Computed values

detailed balance with unit sticking on optB88-vdW//rev-vdW-DF2 run on CH3CHCH2 adsorbed on the (131) surface of C54-phase TiSi2 with mixed Si/Ti termination (lattice parameters a < b < c) (remark: the same calculation in rev-vdW-DF2 missed its lab check on binding energies) finished: lg(k_des/s⁻¹) at T = 200 °C = 5.1, lg(k_des/s⁻¹) at T = 300 °C = 7.4, lg(k_des/s⁻¹) at T = 400 °C = 8.9
RPBE on r²SCAN geometries run on RuTi [Pm-3m], Ag in solid solution, rich limits set by the pure elements or spontaneous vacancies, ignoring other compounds (remark: the same calculation in r2SCAN missed its lab check; may not be converged with the cell's size; this route is in doubt) finished: Ru-rich equilibrium activation enthalpy of diffusion via V_Ti, with its most stable site as the zero of energy = 4.62 eV, activation energy for Ti-vacancy-mediated diffusion at equilibrium under Ti-rich conditions, referenced to the most stable site = 7.68 eV
DD-RSH-CAM run on cristobalite-like GeSe2 [I-42d], Er on Ge's site finished: Er–Se nearest-neighbour bond length for charge +1 = 2.70 angstrom, off-center distance of the Er dopant, charge state +1 = 1.90 angstrom, Er–Se nearest-neighbour bond length for charge -1 = 2.69 angstrom, off-center distance of the Er dopant, charge state -1 = 0.02 angstrom
DFT-r2SCAN run on In2O3 with an amorphous structure, interstitial H (charge +1) (remark: not checked against measurements; a learned potential made the glass; with the core hole its sign may differ; some sites aren't minima in HSE06; some sites include a lasting rearrangement of the glass) finished: 1σ of the initial-state O 1s ΔBE across 29 sites (mean over non-OH O within 4 Å of the defect, vs. the same atoms without the defect) = 0.06 eV
DFT-HSE06 run on O vacancy with added N near the Al2O3/GaN(0001) interface, 0.8 Å into the amorphous Al2O3 from interface 1, the Ga face, (0001), of GaN against Al2O3 (remark: one site in one model) finished: total spin moment in charge state -1 = 0.00 Bohr magnetons, shortest bond distance from the N atom, to a neighbouring Ga, charge state -1 = 1.870 angstrom, IAO charge of the N atom, charge state -1 = -1.05 e
DFT-PBEsol run on P diffusion along the Σ11 symmetric tilt grain boundary of fcc Ir with boundary plane (113) and tilt axis [1-10] (remark: the same calculation in r2SCAN missed its lab check) finished: Arrhenius activation energy for diffusion along [1-10], including any point-defect formation term = 2.68 eV, Arrhenius activation energy for diffusion along [33-2], including any point-defect formation term = 2.99 eV, activation energy difference relative to bulk diffusion, along the easiest direction = 0.09 eV, ΔQ + E_seg for the direction of lowest activation energy, with ΔQ = Q_gb − Q_bulk = -0.89 eV
ωB97X-D3(BJ) run on association complex formed by SnH3Cl and BH3 in the gas phase before they exchange ligands to yield SnH4 and BH2Cl, singlet finished: entropy with respect to the infinitely separated reactants (298 K, 1 bar) = -125.4 J/(mol K), r(Sn–B) for the extra bond linking the two reactants = 2.40 angstrom, bond order (Mayer) of the additional Sn···B bonding interaction between the reactants = 0.36, r(H–B) for the extra bond linking the two reactants = 1.24 angstrom, bond order (Mayer) of the additional H···B bonding interaction between the reactants = 0.72, sum of Hirshfeld charges on the atoms of the first reactant = 0.20 e
r²SCAN+rVV10 run on hydroxylated monoclinic HfO2(-111), with 2.3 terminal OH and 2.3 bridging OH per nm², reaction O-H* + SiH2(NHtBu)2 → O-SiH2(NHtBu)* + tBuNH2 (first ligand exchange), 1.31 nm² cell (remark: not checked against measurements) finished: energy of reaction ΔE_r (reactants and products both separated) = -0.46 eV, ΔE_rxn (separated reactants → separated products, best site found) = -1.76 eV, ΔE_rxn from separated reactants to products still adsorbed on the surface = -1.08 eV, desorption energy E_des of the gaseous product = 0.62 eV
RPBE on r²SCAN geometries run on RhAl [Pm-3m], Fe atom occupying an Al lattice site, rich limits set by the pure elements or spontaneous vacancies, ignoring other compounds (remark: not checked against measurements) finished: heat of solution of bulk iron at the Rh-rich limit = -0.15 eV, heat of solution of bulk iron at the Al-rich limit = 1.43 eV
DFT-HSE06 run on polar Pca2₁ ZrO2 containing Tm on 6.25% of cation sites together with compensating O-site vacancies on 1.56% of O sites, stress-free, one quasi-random Zr30Tm2O63 cell (remark: not checked against measurements) finished: lattice constant a = 5.276 angstrom, b lattice parameter = 5.071 angstrom, c lattice parameter = 5.109 angstrom
G0W0@ωB97X-D3(BJ)//ωB97X-D3(BJ) run on gaseous Si(OH)(OMe)3, name: hydroxytrimethoxysilane finished: ionisation energy of occupied level 13, counted from the highest, degenerate levels grouped = 17.4 eV, ionisation energy of occupied level 14, counted from the highest, degenerate levels grouped = 18.8 eV
DFT-r2SCAN run on C [Fd-3m], N at a substitutional site adjacent to Al at a substitutional site, charge -2 (remark: such values missed their lab check; one k-point can split like atoms by about 0.3 eV) finished: mean initial-state C 1s binding energy shift of 2 atoms at 1.8 Å from the defect centre, relative to the pristine crystal = -1.04 eV, C 1s binding energy shift from the defect-free crystal in the initial-state approximation, for one atom 2.1 Å from the defect centre (lower value of 2 site types at this distance) = -4.49 eV, initial-state C 1s core-level binding energy shift relative to the pristine crystal for an atom 2.1 Å from the defect center (higher value of 2 inequivalent site types at that distance) = -3.94 eV, mean initial-state C 1s binding energy shift of 2 atoms at 2.4 Å from the defect centre, relative to the pristine crystal = -3.89 eV, mean initial-state C 1s binding energy shift of 2 atoms at 2.5 Å from the defect centre, relative to the pristine crystal = -1.63 eV, initial-state C 1s core-level shift ΔE_B with respect to the perfect crystal for the atom at 2.6 Å from the defect centre = -1.28 eV
a mean-field microkinetic model on rev-vdW-DF2 (worse than guessing on published processes) run on thermal ALD of CoSi2 on Co/Si-terminated CoSi2(110) from Co(acac)2, then SiHCl3, then H2, doses: 10 Pa for 2 s then 100 Pa for 10 s then 100 Pa for 10 s, with 5 s purges, acac: acetylacetonate (remark: this model missed its lab check; the model has no sink for the precursor's carbon, so any that stays limits growth; some by-products' volatility is assumed; saturation is unsure, as dense layers rebuild the surface; no growth of CoSi2, with solid SiO2 favoured; that may be false, as this functional puts deposition too far uphill; not yet steady) finished: net Co GPC at 300 °C = 0.00 atoms/nm², net Si GPC at 300 °C = 0.00 atoms/nm²
RPBE//rev-vdW-DF2 run on reaction Ni(CH2CHCH2)(Cp)* → Ni(CH2CHCH)(Cp)* + H* on Al/Ni-terminated NiAl(110) precovered with 22.4 Ni per nm², 0.94 nm² cell (remark: the surface itself rearranges; the layer rearranges into a higher form than its reference, and a lower one may exist; the clean surface was searched harder than the layer; only an estimate, as no saddle converged; it binds differently on the clean surface) finished: TS energy shift, covered minus clean surface, gas-referenced = -2.45 eV
harmonic transition-state theory on rev-vdW-DF2 run on the reaction CCHCHCHC* → CHCHC* + CHC* on Al/Cu-terminated θ-CuAl2(101) (remark: this method missed its lab check on barriers; the barrier may be too low, as DFT didn't follow the whole path) finished: log10 of the forward rate constant in s⁻¹ at 200 °C = 0.5, log10 of the forward rate constant in s⁻¹ at 300 °C = 2.9, log10 of the forward rate constant in s⁻¹ at 400 °C = 4.5, log10(k_rev/s⁻¹) at 300 °C, per site at unit coverages = 6.2
PBEsol on HSE06 geometries run on rutile GeO2 [P42/mnm], Au atom occupying a Ge lattice site, charge 0, spin 1/2, about C2h symmetry, nucleus: Ge with 6 O at 1.82 to 1.93 Å, 2.94 Å from the atom with the most spin, mean of 2 alike (remark: the isotropic part lacks core polarization) finished: a_iso(⁷³Ge) = 4.85 MHz, uniaxial part (A∥ − A_iso)/2 of the Ge-73 hyperfine tensor = -0.19 MHz
rev-vdW-DF2 run on (0001)-oriented SiC (4H polytype) with one hydrogen atom bonded to each uppermost silicon atom, band of the Si-H stretch of SiH bonded to three C (4 modes per cell) at the reacting site after the step Si-H* + Hf(NMe2)4 → Si-Hf(NMe2)3* + HNMe2, 1.0 nm² cell (remark: the product may have lower forms) finished: average length of the stretching bonds = 1.508 angstrom
ωB97X-D3(BJ) run on reaction intermediate of WBr5 + Al(CH3)2Cl → WBr4Cl + Al(CH3)2Br (ligand exchange, gas phase), doublet, with both the old and the new bonds finished: Al-Br bond distance (bond that forms during the reaction) = 2.46 angstrom, Mayer bond order of the Al–Br bond formed in the reaction = 0.57
DFT-HSE06 run on vacant O site near the interface of orthorhombic-phase Hf0.5Zr0.5O2(100) on amorphous SiO2, 5.9 Å into the orthorhombic Hf0.5Zr0.5O2 from interface 1, total charge +2, reaction: H in the O vacancy + H on a nearby anion → the vacancy + H2 (remark: one path at one site in one model; the reactants have a lower arrangement; not checked against measurements) finished: activation energy of the forward reaction = 0.96 eV, reaction energy (negative = exothermic) = 0.85 eV
RPBE ΔSCF on r²SCAN+rVV10 geometries run on bare TiN(100) surface, surface Ti atom (bonded to 5 N, and to I of the adsorbate; 0.1 Å below the adsorbate-free surface's top heavy atom; one of 3 alike) beside reacted SiI4 (split into I3Si (on Ti) and I (on Ti)), coverage 0.86 per nm² (remark: its lab check passed, but had no case like this; other products may be lower) finished: Ti 2p3/2 core-level shift with respect to the substrate line = 0.16 eV
ωB97M-V/SMD//B3LYP-D4 run on first transition state in the aqueous cleavage of the Si-H bond of Si(SiH3)3-H (a cluster model of silicon) by OH⁻, 2 further explicit waters, etchant at 1 mol/L, associative path; at this point: Si-O forms finished: Wiberg bond order (WBO) of the silicon–hydrogen bond to the leaving group = 0.81, IAO atomic charge at the Si centre = 0.14 e, net atomic charge of the leaving H from IAO population analysis = -0.24 e, WBI of the forming Si–O bond = 0.18
DFT-r2SCAN run on a Si dangling bond (backed by three O) with added O near the interface of SiO2 on Si(110), 4.3 Å into the amorphous SiO2 from interface 2 (remark: one site in one model; the site was built around H, so may be tight; a lower structure may be missing; not checked against measurements) finished: binding energy of O relative to a free O atom (positive if bound), charge state 0 before and after binding = 5.35 eV, O detachment energy to a free atom (electron chemical potential at the Si valence band top, positive if bound) = 4.97 eV, energy gained on binding a free oxygen atom when the Fermi level lies at silicon mid-gap = 5.73 eV, oxygen binding energy referenced to the free atom for a Fermi level at the silicon conduction band edge (positive when bound) = 6.27 eV
PBEsol ΔSCF on r²SCAN+rVV10 geometries run on pristine tungsten (110) substrate, Si atom (bonded to C and 3 Cl) of intact adsorbed Si(nPr)Cl3, coverage 0.88 per nm² (remark: its lab check passed, but had no case like this; at best metastable, as a reacted form is lower) finished: Si 2p3/2 core-level binding energy (CLBE, Fermi-level reference, aligned to one measured peak) = 102.57 eV
PBE0-D3(BJ) on r²SCAN+rVV10 geometries run on amorphous La2Si2O7, reaction Si-O + HF → Si-F + H-O of one molecule with one Si-O bond, at one 1.6 Å bond picked as typical, with the attacked Si bonded to 4 O, and the leaving O to 1 Si and 2 La at angles of 124° and 134° to the bond (remark: a learned potential made the glass; the molecule splits at another bond first) finished: theoretical Γ-point band gap of the product supercell = 6.61 eV